First-principles data

[HISS] N-for-O substitution with extra F near the interface of a-SiO2 capping a-InGaZnO4 (model 2), 3.5 Å deep in a-InGaZnO4, measured from interface 1 (remark: one site in one model; includes a wider rearrangement of the stack; an unsure charge correction; the same calculation in HSE06 missed its lab check): transition level above valence band of amorphous InGaZnO4 (+4/+3) = 1.97 eV